Relaxed structures from a DFT study of the aqueous cleavage of the Si-H bond of Si(OH)3-H by HF with H3O⁺; 3 further explicit waters, its parts already together

They can include metastable forms and fragments. Learned potentials proposed many of the starting structures.

The reactants' complex (1 F, 14 H, 7 O and 1 Si atoms, charge +1, singlet), relaxed in B3LYP-D4 in a continuum of water:
23
pbc="F F F"
O 1.773 -0.995 0.101
Si 1.795 0.506 -0.607
O 2.025 1.715 0.452
O 0.287 0.656 -1.255
H 2.87 0.584 -1.603
F -2.082 -1.1 1.284
O 0.024 2.299 2.267
O -1.613 1.147 0.559
O -0.853 -1.515 -2.465
O -0.495 -2.374 0.014
H 2.578 -1.371 0.491
H 1.352 1.927 1.144
H -0.091 -0.086 -1.792
H -1.85 0.163 0.91
H -0.108 3.245 2.447
H 0.1 1.877 3.139
H -0.713 -2.189 -0.949
H -0.962 1.02 -0.196
H -1.086 1.616 1.279
H -1.758 -1.392 -2.796
H -0.374 -1.972 -3.176
H -1.214 -1.826 0.604
H 0.396 -1.934 0.149

The products' complex (1 F, 14 H, 7 O and 1 Si atoms, charge +1, singlet), relaxed in B3LYP-D4 in a continuum of water:
23
pbc="F F F"
O 1.552 1.3 1.911
Si 1.783 1.389 0.305
O 1.55 -0.102 -0.301
O 0.899 2.487 -0.483
H -1.794 0.328 1.687
F 3.302 1.84 0.031
O -0.513 -0.563 -1.876
O -1.305 -2.51 -0.484
O -1.615 1.749 -1.334
O 0.921 -2.22 1.161
H 1.623 2.091 2.467
H 1.41 -0.888 0.304
H -0.031 2.283 -0.747
H -1.439 0.098 1.055
H -1.064 0.272 -1.73
H -0.938 -1.352 -1.335
H 0.352 -0.378 -1.393
H -2.13 -2.357 0.003
H -0.59 -2.509 0.197
H -1.989 2.276 -2.06
H -2.297 1.735 -0.641
H 1.557 -2.954 1.167
H 0.756 -2.018 2.097

The reactants' complex (1 F, 14 H, 7 O and 1 Si atoms, charge +1, singlet), relaxed in B3LYP-D4 in a continuum of water:
23
pbc="F F F"
O -1.149 -1.879 0.783
Si -1.106 -0.782 2.024
O 0.502 -0.45 2.234
O -1.982 0.499 1.554
H -1.689 -1.302 3.267
F 1.084 2.519 -0.619
O 2.088 0.452 0.201
O 1.504 -1.052 -2.047
O -0.987 -0.9 -1.687
O -1.434 1.537 -0.923
H -0.643 -2.705 0.857
H 0.785 0.013 3.04
H -1.819 0.939 0.682
H 1.822 -0.589 -2.839
H 3 0.549 0.522
H 1.529 1.688 -0.263
H 1.557 0.099 0.961
H 1.847 -0.536 -1.279
H 0.037 -0.96 -1.9
H -1.104 -1.356 -0.8
H -1.194 0.08 -1.504
H -2.067 2.113 -1.381
H -0.581 2.024 -0.883

An intermediate (1 F, 14 H, 7 O and 1 Si atoms, charge +1, singlet), relaxed in B3LYP-D4 in a continuum of water:
23
pbc="F F F"
O 1.345 -1.569 0.276
Si 0.82 -0.986 1.786
O 1.345 0.618 1.322
O -0.816 -0.458 1.856
H 1.644 -0.987 3.016
F 0.278 -2.59 2.199
O -1.814 -0.134 -2.011
O 0.84 -0.357 -1.93
O 1.524 1.868 -0.989
O -1.781 1.155 0.271
H 1.203 -2.522 0.168
H 1.429 1.221 2.075
H -1.461 -1.149 2.075
H 1.448 1.492 -0.06
H -2.168 0.355 -2.774
H -0.156 -0.344 -2.036
H -2.326 -0.959 -1.968
H 1.112 0.62 -1.668
H 1.039 -0.893 -1.075
H -1.176 1.914 0.172
H 0.84 2.553 -1.058
H -1.341 0.462 0.983
H -1.828 0.691 -0.629

An intermediate (1 F, 14 H, 7 O and 1 Si atoms, charge +1, singlet), relaxed in B3LYP-D4 in a continuum of water:
23
pbc="F F F"
O -1.192 2.397 -1.448
Si 0.231 2.129 -0.634
O 0.062 0.321 -1.278
O 0.139 1.503 0.932
H 1.538 2.118 -1.307
F 0.4 3.727 -0.087
O 0.872 -2.41 1.58
O 2.087 -1.309 -0.628
O -2.228 -1.012 -0.614
O -0.974 -0.684 1.682
H -1.531 3.301 -1.368
H 0.815 -0.295 -1.052
H 0.198 2.168 1.636
H 1.459 -2.405 2.352
H -0.222 -1.406 1.692
H 1.418 -2.083 0.823
H -2.367 -1.908 -0.961
H 2.327 -1.934 -1.333
H 2.902 -0.813 -0.442
H -0.786 -0.168 -1.117
H -3.066 -0.541 -0.753
H -1.562 -0.895 0.895
H -0.522 0.2 1.43
